first intermediate in the aqueous oxidation of the Si-Si bond of SiHF2-SiH3 (a cluster model of silicon) by ClO⁻, 3 further explicit waters, etchant at 1 mol/L, multistep oxidation; at this point: adduct | ωB97M-V/SMD//B3LYP-D4 | Si-Si Wiberg bond order (bond to the leaving group) 0.92 | intrinsic atomic orbital charge on the central Si 1.31 e | intrinsic atomic orbital charge on the leaving Si 0.30 e | Si-O Wiberg bond order (new bond) 0.43
H-terminated 4H-SiC(0001) (one H per surface Si atom), band of the antisymmetric C-H stretch of CH3 bonded to N (the highest in wavenumber of 3 such; 3 modes per cell) at the reacting site after the step Si-H* + Hf(NMe2)4 → Si-Hf(NMe2)3* + HNMe2, 1.0 nm² cell | r2SCAN+rVV10 (remark: the product may have lower forms) | mean length of the stretching bonds 1.091 Å | Cartesian force constant between the bond's two atoms (along the bond) 30.1 eV/Å²
hexacoordinate site on the (100) face of ScF3, reaction Sc* + 3 F* + CO(g) → Sc vacancy + ScF3(CO)(g) at a top Sc atom (originally bonded to 6 F), 1.62 nm² cell | HSE06-D3(BJ)//r2SCAN+rVV10 (remark: not checked against measurements; includes a rearrangement of the surface; the vacancy's form may be peculiar to r2SCAN+rVV10) | overall reaction energy per atom removed 4.49 eV
bare Co(0001), C atom (bonded to H and 2 C, and to Co of the surface; one of 2 alike) of intact adsorbed Mo(C6H6)2, coverage 1.19 per nm² | r2SCAN+rVV10 (remark: partly dissociated, with a bond stretched by over 18%) | bond length C-H 1.09 Å | bond length C-C 1.46 Å | bond length C-Co (to the surface) 2.06 Å | height above the adsorbate-free surface's top heavy atom 2.3 Å
SiO2/Si0.75Ge0.25(110) stack with the Si0.75Ge0.25 coherently strained to silicon, Si dangling bond (backed by three O) with B in place of the Si (charge 0; 4.1 Å into the amorphous SiO2 from the interface; nearest its centre are B at 0.0 Å, O at 1.4 Å and O at 1.4 Å) in a stack | PBEsol on HSE06 geometries (remark: atoms' shifts narrowly missed their lab check; one small model of the interface) | initial-state O 1s binding-energy shift caused by the defect (one atom 1.4 Å from the defect's centre, the lower in value of 2 sorts there) 0.09 eV | initial-state O 1s binding-energy shift caused by the defect (mean over 2 atoms 1.4 Å from the defect's centre, the higher in value of 2 sorts there) 0.16 eV | initial-state Si 2p binding-energy shift caused by the defect (one atom 2.7 Å from the defect's centre) 0.07 eV | initial-state Si 2p binding-energy shift caused by the defect (one atom 2.8 Å from the defect's centre) 0.08 eV | initial-state Si 2p binding-energy shift caused by the defect (one atom 2.9 Å from the defect's centre) 0.03 eV | initial-state O 1s binding-energy shift caused by the defect (mean over 2 atoms 3.3 Å from the defect's centre) 0.01 eV
SiH3N(CH3)2* → SiH2N(CH3)2* + H* step on Si-terminated t-MoSi2(112) at a CO precoverage of 8.1 nm⁻², 1.24 nm² cell | rev-vdW-DF2 (remark: this method missed its lab check on clean surfaces' barriers; the surface itself rearranges; the layer rearranges into a lower form than its reference; the layer has a lower arrangement that the search missed; counts from the reactant's rearranged layer; the top may be too high, as its layer is in a higher form than the reactant's; may include a further rebuilding of the surface; only an estimate, as no saddle converged) | activation barrier from the adsorbed reactant 1.07 eV
Ta2N (space group P-31m), P trapped at a vacancy of Ta | RPBE on rescaled r2SCAN geometries (remark: not checked against measurements; the lowest interstitial has a host atom off its site, which may take a high barrier to reach; in the undisturbed crystal it would dissolve less, bind to vacancies more strongly and perhaps move faster) | log10 of the vacancies per host atom needed to trap half of the P (100 °C) -31.3 | log10 of the vacancies per host atom needed to trap half of the P (400 °C) -17.6 | log10 of the vacancies per host atom needed to trap half of the P (800 °C) -11.2
Al2O3 on As-terminated In0.5Ga0.5As(001), As atom (bonded to 1 Ga at 2.42 Å, 1 Al at 2.47 Å and 1 In at 2.66 Å; 5.5 Å from the defect's centre; 1.0 Å into the In0.5Ga0.5As from the interface) at a regular As-As bond with added 2 H (charge 0; 1.2 Å into the In0.5Ga0.5As from the interface) in a stack | HSE06 hybrid DFT (remark: one small model of the interface; the alloy is an ordered stand-in; atoms move off their sites) | intrinsic-atomic-orbital (IAO) charge of As (ground state) -0.38 e
reaction 2 Ni(iPr-amd)2(g) + 3/2 SiH3Cl(g) → Ni2Si(s) + 4 CH3CH(CH3)NC(CH3)NC(CH3)CH3(g) + 1/2 SiHCl3(g) + 4 H2(g), iPr-amd: N,N'-diisopropylacetamidinate | RPBE//rev-vdW-DF2 (remark: this method missed its lab check, putting depositions too far uphill) | electronic reaction energy -1.43 eV | reaction free energy with each gas at 1 bar (200 °C) -5.95 eV | reaction free energy with each gas at 1 bar (300 °C) -6.74 eV | reaction free energy with each gas at 1 bar (400 °C) -7.53 eV
baddeleyite (zirconia), Si at the Zr position complexed with Al at the Zr position, charge 0, spin 1/2, about C1 symmetry, nucleus: Zr with 7 O at 2.04 to 2.36 Å, 2.16 Å from the atom with the most spin | r2SCAN on HSE06 geometries (remark: a lower, rearranged state exists; the isotropic part is numerically unsure by about 3 MHz; the isotropic part lacks core polarization; in a test radical the isotropic part was over 25% off the all-electron value) | isotropic ⁹¹Zr hyperfine coupling a 8.17 MHz
alpha-cristobalite SiO2 (101) surface carrying 4.9 × 10¹⁴ single silanols/cm², band of the O-H stretch of weakly hydrogen-bonded OH bonded to Si (the lower in wavenumber of 2 such; 2 modes per cell) at the reacting site before the step O-SiMe3* + Si2Cl6 → O-Si(SiCl3)Cl2* + SiMe3Cl (earlier: SiMe3(NMe2) binds at O-H and loses NMe2 as HNMe2; SiCl3 = trichlorosilyl), 1.6 nm² cell | rev-vdW-DF2 | mean length of the stretching bonds 0.981 Å
clean (110) face of InSb, reaction AsH2C(CH3)3(g) → AsHC(CH3)3* + H* (dissociative adsorption; AsHC(CH3)3 goes to the In atom and H to the Sb atom) at two bonded surface atoms (bare In and bare Sb), 1.80 nm² cell | RPBE//r2SCAN+rVV10 (remark: r2SCAN+rVV10 missed its lab check on barriers) | activation barrier (from the adsorbed state) 1.23 eV | transition-state energy (relative to the separated reactants) 1.18 eV | reverse barrier 0.94 eV